First-principles data

a Si vacancy near the interface of SiO2 on Si0.5Ge0.5(001) strained to Si, 0.6 Å into the amorphous SiO2 from interface 1, at a site bonded to 1 Ge + 2 O + 1 Si by r2SCAN meta-GGA (remark: one site in one model; shallow levels aren't counted; its rebonding leaves an atom further out short of a bond) -> stable charge with the Fermi level at the VBM of Si0.5Ge0.5 -1 e, stable charge with the Fermi level at the CBM of Si0.5Ge0.5 -2 e